Simulation summary

With r2SCAN+rVV10, we obtain for Zr(SO4)2·4H2O (Fddd) an average Bader volume per Zr atom of 9.6 Å^3, an average Bader volume per H atom of 1.5 Å^3, an average Bader volume per S atom of 3.4 Å^3 and an average Bader volume per O atom of 14.7 Å^3.